| Compound | Symmetry | System | Method | Remark | Result |
|---|---|---|---|---|---|
| anatase titanium(IV) oxide | I41/amd | Y substitutional on Ti neighboring the H interstitial, charge +1, spin 1/2, about Cs symmetry, nucleus: Y with 6 O at 2.14 to 2.34 Å, part of the defect, 2.34 Å from the atom with the most spin | r2SCAN on HSE06 geometries | a lower, rearranged state exists; the isotropic part lacks core polarization | isotropic hyperfine constant a of yttrium-89 5.06 MHz; Y-89 axial HFCC b (A∥ = a_iso + 2b) -0.44 MHz |
| wet-chemical Ge-H bond oxidation by aqueous H2O2 in a Ge(SiH3)2(OH)-H cluster representing SiGe | - | 3 further explicit waters, etchant at 1 mol/L, multistep oxidation | ωB97M-V/SMD//B3LYP-D4 | this method missed its lab check; probably too high, as this functional overestimates saddles with a long O-O bond | TS2 electronic energy relative to the reactant asymptote, concerted H-O formation with Ge-H and O-O cleavage 107.8 kJ/mol |
| a single Ti adatom on bare WC(0001), ending in W | - | - | transition-state theory on r2SCAN+rVV10 | this method missed its lab check on barriers | per-path rate constant for hopping in the lowest-barrier direction at 25 °C 3.1e+09 s⁻¹; per-path rate constant for hopping in the lowest-barrier direction at 100 °C 1.2e+10 s⁻¹; per-path rate constant for hopping in the lowest-barrier direction at 250 °C 5.4e+10 s⁻¹ |
| monoclinic gallia | - | Ca substitutional on Ga neighboring a vacancy on the O sublattice, in its lowest form at each charge | HSE06 hybrid DFT | its two charges lie on unlike sites or axes; not checked against measurements | defect level E(+1/-1) − Ev, hydrostatic strain with ΔV/V₀ = -1.5% 3.009 eV; defect level E(+1/-1) − Ev, hydrostatic strain with ΔV/V₀ = +1.5% 3.059 eV; (+1/-1) charge transition level above the VBM at -2% biaxial strain in the (001) plane 2.996 eV; (+1/-1) charge transition level above the VBM at +2% biaxial strain in the (001) plane 2.993 eV; ε(+1/-1) − E_VBM under [100] uniaxial stress at -1% strain 3.045 eV; ε(+1/-1) − E_VBM under [100] uniaxial stress at +1% strain 3.023 eV |
| In-Ga-Zn oxide (amorphous, 1:4:1 metal atomic ratio) | - | O atom (neighbours Ga at 1.86 Å (which has 5 O), Ga at 1.89 Å (5 O), In at 2.11 Å (5 O)), defect-free, quenched sample 7, 1 eV broadening, energy scale calibrated to ZnO's measured peak | r2SCAN with half a core hole | not checked against measurements; a learned potential made the glass | cross section at the 1st of 2 maxima in the O K-edge NEXAFS spectrum 1.27 Mb; absolute height of the 2nd of 2 peaks in the oxygen K-edge absorption spectrum 0.85 Mb |
| monoclinic HfO2 | P21/c | Nb on Hf's site next to Sn on Hf's site, in its lowest form at each charge | r2SCAN meta-GGA | the supercell may bias an open shell's anisotropy; not checked against measurements | biaxial strain coefficient of the formation energy, (001) plane, tensile strain positive, charge state q = 0 54 meV/%; strain coefficient of the formation energy for uniaxial stress along [100], tension positive, charge state q = 0 5 meV/% |
| MoBr4 adsorbate on Mo5Si3(110), Si-terminated | - | - | rev-vdW-DF2 | this method missed its lab check on binding energies; some starts fell apart, so it may be short-lived | harmonic ΔG_ads at 200 °C, 10 Pa -1.72 eV; harmonic ΔG_ads at 300 °C, 10 Pa -1.43 eV; harmonic ΔG_ads at 400 °C, 10 Pa -1.15 eV |
| borosilicate glass with 4 B per 15 Si and one extra W atom | - | mean over cells' lowest sites | r2SCAN meta-GGA | not checked against measurements; the glass is a bond-switching model | transition level ε(3+/2+) measured from the VBM 0.33 eV; transition level ε(2+/1+) measured from the VBM 1.60 eV; transition level ε(1+/0) measured from the VBM 2.69 eV |
| Ru(tmm)(CO)3 adsorbed on Al-terminated RuAl(100) precovered with 5.0 C2H5 per nm² | - | 1.61 nm² cell, tmm: trimethylenemethane | optB88-vdW//rev-vdW-DF2 | the same calculation in rev-vdW-DF2 missed its lab check on clean surfaces; it binds differently on the clean surface | change in E_ads with respect to the pristine surface (positive = less strongly bound) 1.18 eV |
| ferroelectric LiNbO3 | R3c | interstitial Pt | DD-RSH-CAM | a lower state may be missing; spin-orbit coupling matters here, and is left out; less sure for a partly filled d or f shell; a charge may not be stable; the guest may have taken a host atom's site; this method missed its lab check | transition level ε(4+/3+) measured from the VBM 3.84 eV; transition level ε(4+/3+) measured down from the CBM 2.36 eV; transition level ε(3+/2+) measured from the VBM 3.90 eV; transition level ε(3+/2+) measured down from the CBM 2.29 eV |
| lone Ir adatom on biaxially stretched single-layer MoS2 (1.5% tensile strain) | - | - | r2SCAN+rVV10 | - | shortest adatom–S bond length at the saddle point of the hop with the lowest activation energy 2.18 Å; hTS of the easiest hop (zero at the clean surface's outermost atom) 1.04 Å; atoms-in-molecules (AIM) charge at the saddle point of the minimum-barrier hop 0.20 e; unsigned Hirshfeld spin moment of the adatom in the transition state for the easiest hop 0.55 Bohr magnetons |
| hydroxyl-terminated alpha-Al2O3(0001) with 5.1 terminal and 5.1 bridging OH groups per square nanometer | - | C atom (in C3H9Si; bonded to 3 H and Si; one of 3 alike) of the adsorbed product of the step O-H* + SiMe3(NMe2) → O-SiMe3* + HNMe2, coverage 0.73 per nm² | PBEsol ΔSCF on r2SCAN+rVV10 geometries | not checked against measurements; the product may have lower forms | C 1s core-level shift (CLS) from the C site with 3 H and one Si as nearest neighbors in an isolated DMATMS molecule -0.47 eV |
| a-In-Ga-O (cation ratio In:Ga = 1:2) | - | O atom (bonded to 3 In and 1 Ga; 3.55 Å from the defect) at interstitial H (charge +1; as a hydroxyl; nearest metals Ga at 2.3 Å, In at 2.7 Å, Ga at 3.1 Å, In at 3.3 Å and Ga at 3.3 Å) | r2SCAN meta-GGA | not checked against measurements; a learned potential made the glass; without the cell's charged background, about 0.2 eV higher per unit of positive charge; with the core hole its sign may differ | ΔEB(O 1s, initial state) with respect to the pristine-film O average 0.17 eV; initial-state O 1s core-level binding energy shift relative to the same atom in the defect-free structure 0.16 eV |
| gaseous HfCl3Br | - | name: bromotrichlorohafnium | G0W0@ωB97X-D3(BJ)//ωB97X-D3(BJ) | not checked against measurements | binding energy of occupied level 7, counted from the highest, with levels of like energy grouped 14.2 eV; binding energy of occupied level 8, counted from the highest, with levels of like energy grouped 24.0 eV; binding energy of occupied level 9, counted from the highest, with levels of like energy grouped 25.0 eV |
| wurtzite AlN | P63mc | C on N's site next to Zr on Al's site, charge -1, spin 1/2, about Cs symmetry, nucleus: Zr with 4 N at 2.09 to 2.78 Å and 1 C at 2.14 Å, part of the defect and with the most spin | PBEsol on HSE06 geometries | hardly checked against measurements for such a metal; the orbital term is left out, and may be large; the isotropic part lacks core polarization | ⁹¹Zr anisotropic hyperfine coupling constant b (A∥ = a + 2b) -10.8 MHz |
| a-Ga-Zn-O (cation ratio Ga:Zn = 2:1) | - | O atom (neighbours Ga at 1.77 Å (which has 4 O), Ga at 1.85 Å (3 O), Zn at 2.20 Å (5 O); 3.14 Å from the defect) at an O vacancy (charge 0; the missing O was bonded to 2 Ga and 2 Zn; nearest metals Ga at 1.6 Å, Ga at 1.8 Å, Zn at 2.5 Å, Zn at 2.6 Å and Zn at 2.8 Å) | r2SCAN with half a core hole | such values missed their lab check; a learned potential made the glass | ΔE_onset (O K-edge XAS, relative to the same atom without the defect) -0.59 eV; shift of the intensity-weighted mean energy of the O K-edge absorption vs. the same atom with the defect absent 0.07 eV |
| Al3Hf | I4/mmm | freestanding nanowire (growth direction [100], diameter 0.47 nm), D022 structure, 4 atoms per repeat, as Al3Hf | r2SCAN meta-GGA | magnetic here, unlike the bulk, perhaps spuriously | mean bond-length relaxation (d_relaxed − d_ideal)/d_ideal from the ideal cut -5.0 %; largest center-to-center distance between atoms across the nanowire 2.7 Å |
| HfZrO4 | Pc | Al on Hf's site next to Ta on Hf's site, an ordered alloy, in its lowest form at each charge | r2SCAN meta-GGA | not checked against measurements | V_rel (q = -1, EF = VBM) -3.5 Å³; ΔV_rel (q = -1, EF = EC) -5.6 Å³ |
| amorphous In-Ga-Zn oxide (In:Ga:Zn = 2:1:3) | - | O atom (neighbours Zn at 1.87 Å (which has 3 O), In at 2.17 Å (6 O), In at 2.20 Å (5 O), In at 2.25 Å (5 O); 2.56 Å from the defect) at an O vacancy (charge +2; the missing O was bonded to 2 In, 1 Ga and 1 Zn; nearest metals In at 2.4 Å, In at 2.5 Å, Zn at 2.6 Å, Ga at 2.8 Å and Zn at 2.9 Å) | r2SCAN with half a core hole | such values missed their lab check; a learned potential made the glass | ΔE_onset (O K-edge XAS, relative to the same atom without the defect) 0.16 eV; shift of the intensity-weighted mean energy of the O K-edge absorption vs. the same atom with the defect absent -0.35 eV |
| transition state for O diffusion into Sc-terminated ScSi(010) | - | axes c < a < b, 1.7 O atoms/nm², between its most stable site up to 2.15 Å deep and that 2.15 to 4.3 Å deep | rev-vdW-DF2 | run without spin, though it may be magnetic | lower frequency of the two O modes orthogonal to the reaction coordinate in a rigid host 421 cm^-1; higher of the two O vibrational frequencies perpendicular to the path (host atoms fixed) 435 cm^-1 |
| reaction RhO(EtCp)* → Rh(EtCp)* + O* on Rh(100) | - | - | harmonic transition-state theory on optB88-vdW//rev-vdW-DF2 | the same calculation in rev-vdW-DF2 missed its lab check on barriers | log₁₀(k_−1/s⁻¹), reverse step, per site with θ = 1 for each reacting adsorbate, T = 300 °C 8.0 |
| Co(PF3)4 on Co/Si-terminated CoSi2(110) | - | - | r2SCAN+rVV10//rev-vdW-DF2 | the same calculation in rev-vdW-DF2 missed its lab check; some starts fell apart, so it may be short-lived | E_f (vs. Co(s), HF(g), PH3(g), H2(g)) -8.41 eV |
| gas-phase dissociation Pt(CO)2(PMe3)⁻ → Pt(CO)2⁻ + PMe3 | - | - | ωB97M-V//ωB97X-D3(BJ) | not checked against measurements | energy of dissociation at 0 K 1.01 eV |
| In-Ga-Zn oxide (amorphous, 2:3:1 metal atomic ratio) | - | In atom (bonded to 6 O; 2.60 Å from the defect) at an O vacancy (charge +2; the missing O was bonded to 4 In; nearest metals In at 2.2 Å, In at 2.4 Å, In at 2.6 Å, Ga at 2.7 Å and In at 2.8 Å) | HSE06 on r2SCAN geometries | such values missed their lab check, which had only other elements; a learned potential made the glass | C_Q(¹¹⁵In) 144 MHz |
| GaN(10-10) with 1.0 × 10¹⁴ NH2 cm⁻² replaced by Cl, starting from one NH2 per top Ga and one H per top N | - | 0.99 nm² cell | r2SCAN+rVV10 | - | mean net atomic charge (Bader) of added Cl with 1 Ga neighbors -0.67 e; average Cl–Ga distance for added Cl with 1 bonded Ga neighbours 2.226 Å |
| cubic Y2O3 | Ia-3 | Al on Y's site next to Al on Y's site, charge +1, spin 1/2, on the Y site with 6 O at a mean 2.28 Å and the Y site with 6 O at a mean 2.28 Å, about C1 symmetry, nucleus: Al with 5 O at 1.85 to 1.97 Å, part of the defect, 1.97 Å from the atom with the most spin | PBEsol on HSE06 geometries | a lower, rearranged state exists | ²⁷Al quadrupolar coupling constant 2.88 MHz; spin density integrated over the atom's Voronoi cell -0.008 electrons |
| amorphous SiO2 of ordinary density, built by bond switching | - | reaction Si-O + HBr → Si-Br + H-O of one molecule with one Si-O bond, at one 1.62 Å bond picked for a low transition state, with the attacked Si bonded to 4 O, and the leaving O to 2 Si at an angle of 122° to the bond | r2SCAN+rVV10 | this method missed its lab check on reaction energies; the glass is a bond-switching model; the attacked bond doesn't fully break | reaction energy relative to the gas-phase molecule and the pristine glass (negative = exothermic) 0.35 eV |
| the reaction SiCl3N(CH3)2* → SiCl2N(CH3)2* + Cl* on Si-terminated HfSi(210) (axes b < c < a) | - | - | harmonic transition-state theory on rev-vdW-DF2 | this method missed its lab check on barriers | log10 of the forward rate constant in s⁻¹ at 200 °C 11.1; log10 of the forward rate constant in s⁻¹ at 300 °C 11.3; log10 of the forward rate constant in s⁻¹ at 400 °C 11.4; log₁₀(k_−1/s⁻¹), reverse step, per site with θ = 1 for each reacting adsorbate, T = 300 °C -6.9; base-10 logarithm of the reactive sticking coefficient at 300 °C -0.2 |
| O_i near the a-Al2O3/bixbyite In2O3(001) interface | - | 0.4 Å into the amorphous Al2O3 from interface 2, bonded to 2 Al + 1 In at charge +2, bonded to 4 Al at charge -2 | HSE06 hybrid DFT | one site in one model; the defect moves or rebonds away from this site; its depth differs with its charge; this method missed its lab check | U_eff = E(q+1) + E(q−1) − 2E(q) at q = 0 1.49 eV; U_eff = E(q+1) + E(q−1) − 2E(q) at q = -1 -0.23 eV |
| amorphous In-Ga-Zn oxide (In:Ga:Zn = 4:1:1) | - | O atom (bonded to 1 In, 1 Ga and 1 Zn; 2.71 Å from the defect) at an O vacancy holding one H (charge -1; as H on metal; the missing O was bonded to 2 In, 1 Ga and 1 Zn; nearest metals In at 1.7 Å, Ga at 1.8 Å, Zn at 2.3 Å, In at 2.5 Å and Zn at 3.8 Å) | r2SCAN meta-GGA | not checked against measurements; a learned potential made the glass; metals trap two of the electrons, and in HSE06 such forms are almost never as stable as charge +1; without the cell's charged background, about 0.2 eV higher per unit of positive charge; with the core hole its sign may differ | ΔEB(O 1s, initial state) with respect to the pristine-film O average 0.19 eV; initial-state O 1s core-level binding energy shift relative to the same atom in the defect-free structure -0.10 eV |
| gas-phase ligand exchange Ru(acac)3 + BH3 → RuH(acac)2 + BH2OC(CH3)(CHC(CH3)(O)) | - | acac: acetylacetonate | transition-state theory with Eckart tunneling on r2SCAN-D4//ωB97X-D3(BJ) | not checked against measurements; overstated, as the saddle lies below the reactants | base-10 logarithm of the limiting high-pressure rate constant k∞ in cm³ molecule⁻¹ s⁻¹ at 100 °C -11.3; base-10 logarithm of the limiting high-pressure rate constant k∞ in cm³ molecule⁻¹ s⁻¹ at 200 °C -12.0; base-10 logarithm of the limiting high-pressure rate constant k∞ in cm³ molecule⁻¹ s⁻¹ at 300 °C -12.4; base-10 logarithm of the limiting high-pressure rate constant k∞ in cm³ molecule⁻¹ s⁻¹ at 400 °C -12.7 |
| bare Cu(100) | - | ordered monolayer of the sulfonic acid C4H10O3S (R-SO3H → RSO3* + ½ H2, R = butyl), 4.51 molecules per nm², 2 per cell | rev-vdW-DF2 | this kind of calculation missed its lab check | ML thickness (top atom of uncoated substrate to top atom of film, leaving out H) 7.0 Å |